Simulation summary

Task: estimate the r2SCAN+rVV10 result for a WN(0001) (P6̄m2)/BaSnF₆(112̄0) (R3̄) junction (remark: this method failed a lab check: work of separation).
Answer: interfacial work of separation 0.68 J m-2